First-principles data

Compound  Space group  System  Theory  Remark  Substitution energy [eV]
TaNbAsP  P1, triclinic  Si substitutional on P (next to 2 Nb and 4 Ta), site fraction 1/12  HSE06  -  1.59
2H-TaS2  -  P substitutional on S, site fraction 1/16  rVV10  doubtful: the cells may differ in a second way, such as a distortion that only some of them made, so their differences needn't come from the stated change  1.95
HgPo  P3_121, trigonal  Ga substitutional on Hg, site fraction 1/12  PBEsol  -  0.08
Sc2GaAlN4  P2/m, monoclinic  In substitutional on Al, site fraction 1/4  LDA  doubtful: it includes the strain energy of another functional's geometry  3.56
Mo3RuCo2Si3  P3m1, trigonal  Ni substitutional on Si (next to 3 Co, 3 Mo, 1 Ru and 3 Si), site fraction 1/12  MACE-MPA-0 (machine-learned potential)  -  0.96
Nb5B2P  Fmmm  As substituting for P, 1 in 4  PET-OMat-S (machine-learned potential)  -  0.88
orthorhombic SiSe2  -  vanadium substitutional on Si, site fraction 1/12  PET-OMat-S+D3(BJ) (machine-learned potential)  -  0.21
CdHgZn2Te4  Pmm2  Al substituting for Zn, 1 in 8  PBEsol  doubtful  0.56
NaTlO2  P6_3/mmc, hexagonal  Pb substitutional on Na, site fraction 1/8  PBEsol  doubtful  1.48
thiogallate-type CdAl2S4  -  Zn substitutional on Al (site 2 of 2), site fraction 1/10  SevenNet-0+D3(BJ) (machine-learned potential)  -  1.76
LaScZn2  P4/mmm, tetragonal  Hf substitutional on La, site fraction 1/8  r2SCAN+D3(BJ)-ATM  -  1.06
MoP  P3m1  Bi substituting for Mo, 1 in 18  r2SCAN  -  6.14